Calculations on O3 adsorbed on amorphous SiO2 with 4.1 OH per nm² (coverage 0.69 per nm², intact) with r²SCAN+rVV10 (remark: one small patch, and a learned potential made the glass; the surface is metastable, as it has a lower form) yield a shortest O-H···O hydrogen bond length, from surface H to acceptor O of 2.08 Å and a largest Δr(O–O) upon adsorption of 0.010 Å.
With ωB97M-V/SMD//B3LYP-D4, we obtain for the aqueous cleavage of the Si-O bond of Si(OH)3-OAs(OH)2 (a cluster model of arsenic-doped oxide) by HF with H3O⁺ (associative mechanism, 3 additional explicit waters, preformed etchant complex at 1 mol/L) (remark: this method missed its lab check) a Gibbs free energy barrier at 25 °C (largest rise from the reactants or any preceding minimum) of 50.6 kJ mol⁻¹ and a log10 k (Eyring, per bond, k in s⁻¹, 25 °C, 1 M preassociated etchant) of 3.9.
Calculations on O-deficient site (V_O) with added Cl close to the a-SiO₂/a-InGaZnO₄ interface (0.8 Å into the a-InGaZnO₄ from interface 1) with HISS (remark: one site in one model; the glass itself may hold the carrier; the same calculation in HSE06 missed its lab check) yield a Fermi level above the amorphous InGaZnO₄ VBM at which charge states +3 and +2 have equal formation energy of 0.49 eV and a Fermi level above the amorphous InGaZnO₄ VBM at which charge states +2 and +1 have equal formation energy of 0.86 eV.
With r²SCAN+rVV10, we obtain for parallel-stacked bilayer H-MoTe₂ (AbA BcB) (ε_xx = ε_yy = +1%, atomic planes listed from the bottom, A/B/C for anions and a/b/c for cations) (remark: not checked against measurements) a van der Waals gap (distance between facing atomic planes) of 3.541 Å, a change in electrostatic potential from the bottom vacuum to the top vacuum of -57.2 mV, an interlayer shear mode (SM) frequency for rigid layers of 14.8 cm⁻¹, a rigid-layer LBM frequency of 23.6 cm⁻¹, a valence-band splitting Δ_v(K) between the two highest bands of 64 meV and an interlayer electrostatic potential difference (top minus bottom, averaged over each layer's atoms) of -54.6 mV.
With r²SCAN + T-matrix, we obtain for the F interstitial (Fᵢ) in zinc-blende BN (charge state -1) (remark: not checked against measurements; the defect's scattering is probably a little low; a weak resonance can come from the cell's size) a phonon-scattering resonance frequency f_res of 7.9 THz.
With r²SCAN on r²SCAN+rVV10 geometries, we obtain for the reaction Si-N + H2O → Si-OH + H-N of one molecule with one Si-N bond in amorphous SiCN:H with a hydrogen content of 39 at.% (simulation cell Si₃₆N₂₂C₂₈H₅₄) (one site chosen for a low TS energy: bond length 1.75 Å, Si under attack bound to 1 H and 3 N, departing N bound to 3 Si at 113° and 122° from the bond) (remark: not checked against measurements; the glass is a bond-switching model) a pre-reaction complex (PRC) formation energy from the free gas molecule and the empty glass host of -0.22 eV.
With harmonic transition-state theory on rev-vdW-DF2, we obtain for N₂H₄* + Cl* → NH₂NH* + HCl* on Mo(110) (5.3 Cl/nm² precoverage) (periodic surface cell of 1.12 square nanometres) (remark: this method missed its lab check on clean surfaces' barriers; the layer rearranges into a higher form than its reference, and a lower one may exist) a log10 of the forward rate constant in s⁻¹ at 200 °C, per site at unit coverages of 1.1, a log10 of the forward rate constant in s⁻¹ at 300 °C, per site at unit coverages of 3.3 and a log10 of the forward rate constant in s⁻¹ at 400 °C, per site at unit coverages of 4.9.
With PBE0-D3(BJ)//ωB97X-D3(BJ), we obtain for the gas-phase dissociation tBuNH2 → tBu + NH2 (parent molecule: tert-butylamine) (remark: not checked against measurements) a D_0 of 3.40 eV.
With ωB97M-V//ωB97X-D3(BJ), we obtain for the gas-phase dissociation RhCp2⁻ → RhCp + Cp⁻ (remark: not checked against measurements) a dissociation energy at 0 K of 2.26 eV.
Calculations on N₄Si₃ [P6₃/m] (isostructural with β-Si₃N₄, uniaxial deformation normal to the (101̄0) plane, Poisson contraction not allowed) with r²SCAN yield a separation of the silicon–nitrogen neighbours most extended by the load at 22.5% applied tensile strain of 3.133 Å and a separation of the silicon–nitrogen neighbours most extended by the load at 24% applied tensile strain of 3.355 Å.
With PBEsol on HSE06 geometries, we obtain for interstitial O in β-Ga2O3 [C2/m] (charge +1, spin 1/2, about C1 symmetry, nucleus: Ga with 6 O at 1.90 to 2.03 Å, 2.0 Å from the atom with the most spin) a C_Q(⁶⁹Ga) of -5.22 MHz and a N↑ − N↓ in the atom's Voronoi cell of 0.002 electrons.
With ωB97M-V//r²SCAN+rVV10, we obtain for the reaction Ru(EtCp)2 → Ru(EtCp)* + EtCp* (Ru(EtCp)2 = bis(ethylcyclopentadienyl)ruthenium) on a-HfO₂ with an OH site density of 6.7 sites/nm² (1.19 nm² periodic slab model) (remark: not checked against measurements; one patch of a glass that a learned potential made) a reaction energy to the adsorbed products, relative to the separated reactants of 1.56 eV.
With r²SCAN, we obtain for an O atom (bonded to 2 In and 1 Zn; 3.65 Å from the defect) at an O vacancy holding one H (charge +1; as H on metal; the missing O was bonded to 2 In and 1 Zn; nearest metals Zn at 2.1 Å, In at 2.1 Å, In at 2.1 Å, Ga at 3.0 Å and Zn at 3.5 Å) in amorphous InGaZnO4 (cooled at 3 K/ps) (remark: not checked against measurements; a learned potential made the glass; without the cell's charged background, about 0.2 eV higher per unit of positive charge; with the core hole its sign may differ) an initial-state chemical shift of the O 1s binding energy from its mean in the defect-free film of -0.17 eV and an O 1s binding energy shift without final-state effects, relative to the same atom in the absence of the defect of -0.03 eV.
With harmonic transition-state theory on rev-vdW-DF2, we obtain for the reaction Ru(C2H5)Cp(CO)* → Ru(C2H5)(CO)* + (Cp)* on Ru(10-15) (remark: this method missed its lab check on barriers; the barrier may be too low, as DFT didn't follow the whole path; the barrier may be far too high, as the path may not begin at the reactant's lowest pose) a log10 k_f(200 °C) in s⁻¹ of 7.9, a log10 k_f(300 °C) in s⁻¹ of 8.8, a log10 k_f(400 °C) in s⁻¹ of 9.4 and a log10 of the reverse rate constant in s⁻¹ at 300 °C, per site at unit coverages of 5.2.
Calculations on a vacuum-separated Hf₀.₅Zr₀.₅O₂ (001) slab containing 8 cation layers and constructed from the monoclinic structure (space group P21/c) (alternating planes of hafnium and zirconium, uptake of 2 H₂O per 27 Å² cell on each face) with one-shot HSE06 on r²SCAN+rVV10 orbitals and geometries (remark: not checked against measurements; sensitive to the arrangement of H; the k-mesh can miss a band edge) yield an electron affinity (E_vac − bulk E_C), higher-E_vac face of 1.71 eV and a depth of the bulk conduction band minimum below vacuum on the lower-vacuum-level side of 1.40 eV.
With LC-ωPBE-D3(BJ)/SMD//B3LYP-D4, we obtain for the aqueous reaction CH3C(O)OOH + SiH(OH)3 → CH3COOH + Si(OH)4 (undissociated molecules at 1 mol/L in pure water, no explicit solvent) (remark: checked against only a few measurements) a free-energy change ΔG from reactants to products at 25 °C of -451.0 kJ mol⁻¹.
Calculations on scandium at the [11̄0] tilt Σ11 (113) symmetric coincidence-site-lattice grain boundary in FCC Rh (areal solute density 1/0.84 nm⁻²) with r²SCAN (remark: not checked against measurements) yield a FS segregation energy with the solute in its most stable site on either fracture surface, substitutional site in bulk Rh as zero (negative = bound) of -0.56 eV.
Calculations on an O atom (bonded to 2 Ga and 1 Zn; 2.81 Å from the defect) at an O vacancy holding one H (charge +1; as H on metal; the missing O was bonded to 2 Ga and 1 Zn; nearest metals Ga at 2.0 Å, Ga at 2.0 Å, Zn at 2.9 Å, Ga at 3.2 Å and Ga at 3.3 Å) in amorphous In-Ga-Zn-O (In:Ga:Zn = 1:3:2) with HSE06 on r²SCAN geometries (remark: such values missed their lab check; a learned potential made the glass) yield a ¹⁷O QCC (C_Q) of 5.64 MHz.
Calculations on La-substituted rutile TiO₂ (8-f.u. supercell, 4 La_Ti, 2 oxygen vacancies) (lowest arrangement found, stress-free, space group Cc) with r²SCAN+rVV10 (remark: not checked against measurements; the rutile cell is probably only metastable; the rutile cell is partly reconstructed) yield an average length of the bonds to lanthanum of 2.432 Å, a min. La bond length of 2.266 Å, an effective co-ordination number of lanthanum of 6, a maximum displacement of lanthanum atoms from their ideal sites of 0.70 Å, an average length of the bonds to titanium of 1.893 Å and a min. Ti bond length of 1.769 Å.
Calculations on an O atom (bonded to 1 In, 1 Ga and 1 Zn at 1.84 to 2.10 Å) in amorphous In-Ga-Zn-O (In:Ga:Zn = 4:2:3) (defect-free, melt-quenched sample 1) with r²SCAN (remark: such values missed their lab check; a learned potential made the glass) yield a ¹⁷O QCC (C_Q) of 5.57 MHz and a η (EFG) of 0.51.
With transition-state theory with Eckart tunneling on ωB97M-V//ωB97X-D3(BJ), we obtain for the gas-phase reaction Si(CH3)3(NHSi(CH3)3) + Si(O)(OSiH3)3 → Si(CH2)(CH3)2(NHSi(CH3)3) + Si(OH)(OSiH3)3 (second reactant: a molecular model of a non-bridging oxygen, which is an Si-O radical; surface modeled: silica) (remark: not checked against measurements; overstated, as the saddle lies below the reactants) a log10 of the fraction of collisions leading to reaction at 100 °C (high-pressure limit) of -5.1, a log10 of the fraction of collisions leading to reaction at 200 °C (high-pressure limit) of -5.8, a log10 of the fraction of collisions leading to reaction at 300 °C (high-pressure limit) of -6.3 and a log10 of the fraction of collisions leading to reaction at 400 °C (high-pressure limit) of -6.6.
Calculations on the body-centred cubic W(110) / melt-quenched Ta₃SiN₂ / body-centred cubic W(110) structure with a Ta₃SiN₂ thickness near 10 Å (lowest-energy structure of 3 small-cell samples, stack written from bottom to top, close-packed directions parallel) with RPBE (remark: the same calculation in r2SCAN missed its lab check; a learned potential made the glass) yield a rigid work of separation at the weakest rigid cut of 4.19 J m⁻², a relaxed W_sep, weakest rigid-cut plane of 3.02 J m⁻², a W_sep (rigid), lower W to Ta₃SiN₂ of 5.21 J m⁻² and an unrelaxed work of separation of the Ta₃SiN₂/upper W interface of 5.00 J m⁻².
With RPBE ΔSCF on r²SCAN+rVV10 geometries, we obtain for a C atom (in C4F4; bonded to F and 2 C) of reacted hexafluorobutadiene (split into 2 × F (on Al) and C4F4 (on Al and Ni)) on bare NiAl(110) surface (adsorbed at an areal density of 1.08/nm²) (remark: not checked against measurements; other products may be lower) a core-level C 1s binding-energy shift (relative to C bonded to 2 C and F in gaseous C4F6, after adding the adsorbate-free surface's work function) of -3.27 eV.
With r²SCAN+rVV10, we obtain for a W atom (bonded to 6 F, and to O of the surface) of intact adsorbed WF6 on amorphous Al₂O₃ surface at a coverage of 7.2 F atoms per nm² (adsorbed at an areal density of 0.90/nm²) (remark: one small patch, and a learned potential made the glass; the surface is metastable, as it has a lower form; a bond of the surface opens) a minimum bond distance r_min(W–F) of 1.82 Å, a max. W-F bond distance of 2.12 Å, a W–O(surf) bond length of 1.79 Å and a height above the topmost non-hydrogen atom of the adsorbate-free surface of -0.2 Å.